Crystal; Symmetry; Case; observed; Method; Remark; Result
Al₄As₃PO₁₆; I4̄; +3% uniaxial strain along [001]; -; LDA; -; electron effective mass 0.64 m_e
ordered Sn₀.₂₅Ge₀.₇₅S₀.₅Se₀.₅; Imm2; at 2 GPa; -; PBE; -; calculated band gap 0.27 eV
GdGa₃O₆; Cm; +3.6% biaxial strain in the (001) plane; -; PBE; -; "largest spin moment on one atom 6.765 μB; energy relative to the unstrained cell 22.69 meV/atom; mean in-plane stress, positive in tension 7.817 GPa"
Fe₃Li; Pm3̄m; -; -; PET-OMat-S (machine-learned potential); -; bulk modulus 89 GPa
SnSiGe2; P3m1; -; -; LDA; doubtful: it includes the strain energy of another functional's geometry; formation energy 0.08 eV/atom
ordered AlSe₀.₅S₀.₅; P3̄m1; -; -; PBE+D3(BJ); without LO-TO splitting; highest zone-center phonon 478 cm-1
As₂Te₃; -; sheet, -0.8% biaxial strain in its plane; -; PBEsol; -; "energy relative to the unstrained cell 0.836 meV/atom; mean in-plane stress, positive in tension -0.407 N/m"
PtNi₃SiGe₃; Pm; +1.6% biaxial strain in the (001) plane; -; PBEsol; -; volume 13.8 Å³/atom
BiPO4; Cmcm; +2.25% biaxial strain in the (010) plane; unstrained BiPO4 (P21/m): density 6.323 g/cm³; PBEsol; -; "lattice constant a 7.152 Å; lattice constant b 6.273 Å; lattice constant c 7.347 Å; density 6.125 g/cm³; mean distance to the nearest neighbour 1.686 Å; shortest distance from Bi to its first shell of neighbours 2.367 Å"
TaWMo2Se8; Pmm2; -; -; r2SCAN+D3(BJ); -; longest distance from W to its first shell of neighbours 2.543 Å
SrV₂; P4₃32; -; -; r2SCAN; not the ground state; "density of states within about 0.4 eV of the Fermi level 1.095 states/eV per atom; spin polarisation near the Fermi level 21.78 %; largest spin moment on one atom 1.003 μB"
S₃Br; -; sheet; -; PBE; -; "mean distance to the nearest neighbour 2.070 Å; mean distance from the S site to its first shell of neighbours 2.017 Å"
Li₄Ag₂CoO₄; P4₂/nmc; -; -; PBE+U; -; volume 12.3 Å³/atom
SrFeCO2; P4/mmm; -4.5% uniaxial strain along [001], other dimensions held; -; PBEsol; -; "mean distance to the nearest neighbour 2.016 Å; shortest distance from O to its first shell of neighbours 1.994 Å; longest distance from O to its first shell of neighbours 1.994 Å"
Ga2TeSe; -; sheet, +2% uniaxial strain in its plane, at right angles to a shortest lattice vector; -; SevenNet-l3i5+D3(BJ) (machine-learned potential); -; "energy relative to the unstrained cell 1.534 meV/atom; uniaxial stress, positive in tension 0.749 N/m"
SrPdCdCu; F4̄3m; -; -; PBEsol; -; "density 7.609 g/cm³; mean distance to the nearest neighbour 2.971 Å; lattice constant a 6.861 Å; mean distance from the Sr site to its 8 nearest neighbours 2.971 Å"
TaNb₃VN₅; R3m; at 8 GPa; -; PBEsol; -; density of states within about 0.2 eV of the Fermi level 0.509 states/eV per atom
KLaTi₂O₆; P4/mmm; +2.4% biaxial strain in the (001) plane, other dimensions held; -; PBEsol; -; "energy relative to the unstrained cell 16.23 meV/atom; mean in-plane stress, positive in tension 9.026 GPa"
2H-GaSb; -; -; -; PBEsol+D3(BJ); -; volume 27.6 Å³/atom
B₆N₅P; R3; -; -; GW (G₀W₀@PBEsol); -; calculated smallest direct gap 5.235 eV
MgGeO₃; C2/m; -; -; PBE; -; mean distance from the Ge site to its 4 nearest neighbours 1.796 Å
ordered In₀.₅Ga₀.₅Se; R3m; on the lattice of InGaS2; -; PBE+D3(BJ); -; calculated smallest direct gap 0.936 eV
Mg₆LuHf; P6̄m2; -; -; PET-OMAD-S (machine-learned potential); -; bulk modulus 48 GPa
ordered InAs₀.₅Sb₀.₅; P4̄m2; at 3 GPa; -; PBE; -; "lattice constant a 4.445 Å; lattice constant c 6.282 Å; density 5.704 g/cm³; mean distance to the nearest neighbour 2.692 Å; shortest distance from As to its first shell of neighbours 2.661 Å; longest distance from As to its first shell of neighbours 2.661 Å"